DFT results

* diamond cubic Si (Fd-3m), N on Si's site next to Zn on Si's site, charge 0, spin 1/2, about Cs symmetry, nucleus: Si with 4 Si at 2.36 to 2.38 Å, 2.36 Å from the atom with the most spin, mean of 2 alike: r2SCAN on HSE06 geometries (remark: the isotropic part lacks core polarization) isotropic ²⁹Si hyperfine coupling a -14.5 MHz, axial ²⁹Si hyperfine coupling b (A∥ = a + 2b) -5.29 MHz
* 4H-silicon carbide (P6_3mc), defect pair of fluorine incorporated on the carbon sublattice and the silicon vacancy, 4H polytype, charge -2, spin 1/2, on the hexagonal site of Si and the quasi-cubic site of C, about C1 symmetry, nucleus: Si with 4 C at 1.84 to 1.89 Å, 1.84 Å from the atom with the most spin: PBEsol on HSE06 geometries (remark: the isotropic part lacks core polarization) isotropic ²⁹Si hyperfine coupling a 21.4 MHz, axial ²⁹Si hyperfine coupling b (A∥ = a + 2b) 0.41 MHz